With PBEsol+D3(BJ), we obtain for Ca6SnSiO2 in Fm-3m (remark: doubtful: it includes the strain energy of another functional's geometry) a ΔH_mix relative to Ca3SiO (Imma) and Ca3SnO (Imma) of 5.790 meV atom⁻¹.